Simulation summary

Crystal  System  Method  Transition-state O–H bond length for the bond being broken [Å]  Imaginary frequency of the transition state (magnitude, rigid slab) [cm⁻¹]  Total net Bader charge of the adsorbed species in the TS geometry [e]  ZPE difference between transition state and initial state [eV]
HCOOH* → HCOO* + H* on Ru(0001) precovered with 5.9 CH3/nm²  1.02 nm² cell  rev-vdW-DF2  1.32  1055  -0.41  -0.16